Calculated properties

the reaction SiH4* + Cl* → SiH3* + HCl* on Co/Si-terminated CoSi2(110) by harmonic transition-state theory on RPBE//rev-vdW-DF2 (remark: only an estimate, as no saddle converged; a reactant or product has no intact minimum) => log₁₀(k_−1/s⁻¹), reverse step, per site with θ = 1 for each reacting adsorbate, T = 300 °C 6.6
splitting of surface-bound SiCl4 into adsorbed SiCl3 and one chlorine adatom on the silicon-terminated (111) face of NiSi2 precovered with 15.6 nickel atoms per square nanometer, A = 1.15 nm² by harmonic transition-state theory on RPBE//rev-vdW-DF2 (remark: DFT didn't follow the whole path) => log₁₀(k_−1/s⁻¹), reverse step, per site with θ = 1 for each reacting adsorbate, T = 300 °C 2.4, reactive sticking coefficient at 300 °C (log10) -8.5